Calculated properties

an O vacancy with added F near the interface of SiO2 on Si(001) (model 3), 0.3 Å into the Si from interface 1 by HISS (remark: one site in one model; the same calculation in HSE06 missed its lab check) -> transition level above valence band of Si (+1/-1) 1.27 eV
Si vacancy near the interface of HfO$_{2}$/SiO$_{2}$ on Si (001), 7.2 Å into the Si from interface 1, the upper (001) face of Si against SiO2, at a site bonded to 4 Si by HISS (remark: one site in one model; one charge is only metastable; a nearby site is lower; a lower state of another sort isn't counted; the same calculation in HSE06 missed its lab check) -> transition level above valence band of Si (+2/+1) -0.03 eV